{"formula": "YB6", "sg": "Pm-3m", "case": "+2% biaxial strain in the (110) plane", "xc": "GGA-PBEsol", "average DOS within approximately ±0.2 eV of the Fermi level [states/eV per atom]": 0.124, "E(ε) − E(0) [meV per atom]": 7.019, "mean in-plane normal stress in the tension-positive convention [GPa]": 5.773}
{"formula": "barium gold lead arsenide (Ba2Au3Pb4As)", "sg": "P-4m2", "xc": "rMS-RPBEl", "remark": "doubtful", "average DOS within approximately ±0.2 eV of the Fermi level [states/eV per atom]": 0.486}
{"formula": "CrB-type tantalum monoboride", "case": "(001)-plane biaxial strain: +0.5%", "xc": "r²SCAN", "average DOS within approximately ±0.2 eV of the Fermi level [states/eV per atom]": 0.201, "⟨vF⟩ [10⁵ m/s]": 6.883, "E(ε) − E(0) [meV per atom]": 1.043, "mean in-plane normal stress in the tension-positive convention [GPa]": 3.087}
{"formula": "Zr5Al2B3", "sg": "R-3m", "xc": "HSE", "average DOS within approximately ±0.2 eV of the Fermi level [states/eV per atom]": 0.438}
{"formula": "Hf3Ni3Ge2Si", "sg": "P-62m", "xc": "GGA-PBEsol", "average DOS within approximately ±0.2 eV of the Fermi level [states/eV per atom]": 0.496}
{"formula": "potassium silver chloride (KAgCl3)", "sg": "R-3c", "case": "input structure in space group R-3c", "xc": "AM05", "average DOS within approximately ±0.2 eV of the Fermi level [states/eV per atom]": 0.270}
{"formula": "Ta-Nb-Ir compound TaNbIr", "sg": "Fmmm", "xc": "LDA", "average DOS within approximately ±0.2 eV of the Fermi level [states/eV per atom]": 0.856}
{"formula": "Ca5PdAg4", "sg": "P4/mmm", "xc": "GGA-PBEsol", "average DOS within approximately ±0.2 eV of the Fermi level [states/eV per atom]": 0.594, "Voigt–Reuss–Hill shear modulus [GPa]": 19.88, "E_VRH [GPa]": 51.96, "elastic modulus C11 [GPa]": 67.57, "elastic modulus C12 [GPa]": 32.66, "elastic modulus C13 [GPa]": 35.74}
{"formula": "Pt5PbP", "sg": "P4/mmm", "xc": "GGA-PBEsol", "average DOS within approximately ±0.2 eV of the Fermi level [states/eV per atom]": 0.354, "Voigt–Reuss–Hill shear modulus [GPa]": 24.34, "E_VRH [GPa]": 70.18, "elastic modulus C11 [GPa]": 270.6, "elastic modulus C12 [GPa]": 224.6, "elastic modulus C13 [GPa]": 136.6}
{"formula": "zirconium palladium silicide (ZrPdSi)", "sg": "P6_3mc", "xc": "GGA-PBEsol", "average DOS within approximately ±0.2 eV of the Fermi level [states/eV per atom]": 0.280, "Voigt–Reuss–Hill shear modulus [GPa]": 74.89, "E_VRH [GPa]": 194.5, "energy relative to the Pnma phase [meV per atom]": 144.6, "ν (Hill average)": 0.299, "longitudinal sound velocity vl (polycrystalline) [km/s]": 5.900}
{"formula": "silver tin antimonide (Ag3Sn2Sb)", "sg": "P4/mmm", "xc": "TM", "average DOS within approximately ±0.2 eV of the Fermi level [states/eV per atom]": 0.382}
{"formula": "Sc-Rh-Ni-Zn compound Sc4RhNi2Zn", "sg": "R-3m", "xc": "WC", "average DOS within approximately ±0.2 eV of the Fermi level [states/eV per atom]": 0.650}
{"formula": "bismuth oxytelluride (Bi2O2Te)", "sg": "I4/mmm", "case": "(100)-plane biaxial strain: +2.4%", "xc": "LDA", "average DOS within approximately ±0.2 eV of the Fermi level [states/eV per atom]": 0.075}
{"formula": "cobalt titanium telluride (CoTi2Te4)", "sg": "C2/m", "xc": "BEEF-vdW", "average DOS within approximately ±0.2 eV of the Fermi level [states/eV per atom]": 0.801}
{"formula": "RbReF6", "sg": "R-3", "case": "on the lattice of CsReF6", "xc": "r²SCAN", "remark": "doubtful: the average over energy may be far from the value at the Fermi level itself, and can even change the other way", "average DOS within approximately ±0.2 eV of the Fermi level [states/eV per atom]": 0.774}
{"formula": "Mn4PbSe2Te3", "sg": "I-4m2", "xc": "GGA-PBEsol", "average DOS within approximately ±0.2 eV of the Fermi level [states/eV per atom]": 0.422, "spin polarisation in the vicinity of the Fermi level [%]": -36.64, "max. atomic spin moment ms [μB]": 4.262}
{"formula": "Au-In-Sn compound Au2InSn", "sg": "P4/mmm", "case": "fixed Au2AgSn cell", "xc": "vdW-DF-cx", "average DOS within approximately ±0.2 eV of the Fermi level [states/eV per atom]": 0.368}
{"formula": "AsCaFePRh", "sg": "Imm2", "case": "+0.75% shear deformation between [010] and [001]", "xc": "LDA", "remark": "doubtful: it relaxed to a cell whose proportions differ from the given one's by over 8%", "average DOS within approximately ±0.2 eV of the Fermi level [states/eV per atom]": 0.474, "E(ε) − E(0) [meV per atom]": 0.178, "tangential stress [GPa]": 0.501}
{"formula": "Ta-W-Mn compound Ta5WMn4", "sg": "P4/mmm", "case": "at p = 3 GPa", "xc": "HSE", "average DOS within approximately ±0.2 eV of the Fermi level [states/eV per atom]": 0.348}
{"formula": "Ti3Cu2Al4", "sg": "C2/m", "xc": "r²SCAN", "average DOS within approximately ±0.2 eV of the Fermi level [states/eV per atom]": 0.549}
{"formula": "tin antimonide (SnSb3)", "sg": "I4/mmm", "xc": "r²SCAN", "average DOS within approximately ±0.2 eV of the Fermi level [states/eV per atom]": 0.454, "energy relative to the R-3m phase [meV per atom]": 34.68}
{"formula": "PdCu2Cd2", "sg": "R-3m", "xc": "WC", "average DOS within approximately ±0.2 eV of the Fermi level [states/eV per atom]": 0.315}
{"formula": "V-Mn-Ir compound VMnIr2", "sg": "P4/mmm", "xc": "r²SCAN", "remark": "doubtful", "average DOS within approximately ±0.2 eV of the Fermi level [states/eV per atom]": 0.846, "⟨vF⟩ [10⁵ m/s]": 3.785, "spin polarisation in the vicinity of the Fermi level [%]": -44.75, "max. atomic spin moment ms [μB]": 3.207}
{"formula": "Lu-Ni-Pb compound LuNiPb", "sg": "P6_3mc", "case": "at p = 8 GPa", "xc": "optB88-vdW", "average DOS within approximately ±0.2 eV of the Fermi level [states/eV per atom]": 0.687}